{"compound": "SnHfPb2O6", "space_group": "I4/m", "system": "-1.6% (100) biaxial strain", "method": "SevenNet-l3i5 (machine-learned potential)", "average volume per atom [A^3/atom]": 13.8}